Calculations on the Si-O pair (Si_Ga–O_i) in InGaZnO4 in P2/m, No. 10 (Ga and Zn ordered in rows, charge +1, C1 but nearly Cs symmetry, local vibrational mode: the highest of 4, mainly a stretch of O-O) with r2SCAN yield a share of the mode's kinetic energy (on an O 1.44 Å from the defect's O) of 0.51 and a share of the mode's kinetic energy (on the defect's O) of 0.47.
With r2SCAN+rVV10, we obtain for the band of the rock of CH3 bonded to N (mixed with the antisymmetric N-C stretch of CH3 bonded to N; the 4th highest in wavenumber of 4 such; one mode per cell) at the reacting site after the step O-H* + O-Hf(C5H5)(NMe2)2* → (O)2Hf(C5H5)(NMe2)* + HNMe2 (earlier: HfCp(NMe2)3 binds at O-H and loses NMe2 as HNMe2) on amorphous SiO2 surface model (OH coverage = 4.1 nm⁻²) (cell covering 1.5 square nanometres) (remark: one small patch, and a learned potential made the glass; the product may have lower forms) a share of the named motion in the band of 56 %.
Calculations on the elementary step Al(CH3)3Cl* → Al(CH3)3* + Cl* at the Al/Co-terminated (110) surface of CoAl with r2SCAN+rVV10//rev-vdW-DF2 (remark: this method puts whole depositions too far uphill; the slab's lower magnetic state isn't used) yield a reaction energy (each species adsorbed separately) of -0.95 eV.
With HSE06, we obtain for N-site Cl (Cl_N) in wurtzite AlN (charge +1, spin 1/2, about Cs symmetry, nucleus: Cl with 4 Al at 2.28 to 2.46 Å, part of the defect, 2.46 Å from the atom with the most spin) a quadrupole coupling eQVzz/h of ³⁵Cl of 5.21 MHz, a field-gradient asymmetry η of 0.69 and a net spin on the atom (in its Voronoi cell) of 0.001 electrons.
With transition-state theory on PBE0-D3(BJ), we obtain for the gas-phase reaction TaBr5 + H2S → TaBr4(SH) + HBr (remark: not checked against measurements; the saddle lies below the separated products; the barrier from the reactants' complex may be much higher) a log10 of the rate per molecule in s⁻¹ under 100 Pa of the co-reactant (200 °C) of 0.6, a log10 of the rate per molecule in s⁻¹ under 100 Pa of the co-reactant (300 °C) of 0.9 and a log10 of the rate per molecule in s⁻¹ under 100 Pa of the co-reactant (400 °C) of 1.1.
Calculations on HCl + Hf(NH2)3(NHHf(NH2)3) → HfCl(NH2)3 + Hf(NH2)4 (in water) (undissociated species, c = 1 mol/L, pure H2O as implicit solvent only) with ωB97M-V/SMD//B3LYP-D4 (remark: checked against only a few measurements) yield a Gibbs energy of reaction at 25 °C of -109.9 kJ/mol and an electronic energy of reaction of -104.9 kJ/mol.
With transition-state theory on HSE06-D3(BJ)//r2SCAN+rVV10, we obtain for the reaction [C6H6N]* + MoO2Cl2 → Cl* + [C6H6N]MoO2Cl at a full inhibitor layer of aniline (bound by aniline + OH* → C6H6N* + H2O; 4.5 per nm²) on amorphous Al2O3 film surface with an areal OH density of 7.2/nm² (surface cell area 1.11 nm², p = 10 Pa) (remark: not checked against measurements; from a constrained structure, not a true saddle; one patch of a glass that a learned potential made; the constraint may raise the top; the slab has a lower form; with estimated vibrations) a log10 of the net rate per site in s⁻¹, ignoring competing reactions (250 °C) of -11.5, a log10 of the net rate per site in s⁻¹, ignoring competing reactions (400 °C) of -9.0 and a log10 of the net rate per site in s⁻¹, ignoring competing reactions (550 °C) of -7.4.
Calculations on the aqueous cleavage of the Si-C bond of SiF3-CH(SiH3)2 (a cluster model of SiC or SiCO) by F⁻ (3 further explicit waters, etchant at 1 mol/L, associative path) with ωB97M-V/SMD//B3LYP-D4 (remark: this method missed its lab check) yield a Gibbs energy of the reactant complex relative to the separated reactants (25 °C) of 33.9 kJ/mol, a Gibbs energy of the first transition state relative to the separated reactants (Si-F forms and Si-O forms, 25 °C) of 78.9 kJ/mol, a Gibbs energy of the intermediate relative to the separated reactants (adduct, 25 °C) of -2.9 kJ/mol, a Gibbs energy of the second transition state relative to the separated reactants (Si-C breaks and H transfer, 25 °C) of 99.7 kJ/mol and a Gibbs energy of the product complex relative to the separated reactants (25 °C) of -98.3 kJ/mol.
With harmonic transition-state theory on r2SCAN+rVV10//rev-vdW-DF2, we obtain for the dissociation of adsorbed RhCl(PF3)2 into adsorbed Rh(PF3)2 and Cl on H-precovered Rh(111) (5.1 H atoms per nm²) (1.57 nm² of surface per periodic cell) (remark: the same calculation in rev-vdW-DF2 missed its lab check on clean surfaces' barriers; it may split as it lands; the slab's lower magnetic state isn't used; may be too fast, as any rise to the separated fragments isn't counted) a log10 of the forward rate constant in s⁻¹ (200 °C) of 10.4, a log10 of the forward rate constant in s⁻¹ (300 °C) of 10.9 and a log10 of the forward rate constant in s⁻¹ (400 °C) of 11.2.
With PBEsol + transition-state theory with r2SCAN vibrations, we obtain for Ni2Si in Pnma, No. 62 (no deviation from stoichiometry) (remark: the same calculation in r2SCAN missed its lab check on diffusion in compounds; a lower path may exist) a Arrhenius activation energy at 300 °C of the net-transport (not tracer) diffusivity of whole formula units (along c) of 3.01 eV, a log10 of the net-transport (not tracer) diffusivity of whole formula units in cm²/s at 100 °C (along c) of -42.3, a log10 of the net-transport (not tracer) diffusivity of whole formula units in cm²/s at 300 °C (along c) of -28.1 and a log10 of the net-transport (not tracer) diffusivity of whole formula units in cm²/s at 400 °C (along c) of -24.2.
With r2SCAN+rVV10, we obtain for Ce-substituted Pca2₁ Hf0.5Zr0.5O2, 6.25% of cation sites (film orientation (111), biaxial strain +1%, one Hf15Zr15Ce2O64 SQS, switching path: uniform, polar ↔ spacer layer swap) a mean travel of the anions relative to the cations of 0.542 Å and an effective charge of an anion over its travel of -1.95 e.
With RPBE//rev-vdW-DF2, we obtain for the reaction HI* → H* + I* on Si-terminated TiSi(210) (axes b < c < a) (remark: the saddle is mainly another motion than the bond's breaking) an activation barrier from the adsorbed reactant of 0.14 eV and an energy of the transition state relative to the gas-phase reactant of -0.06 eV.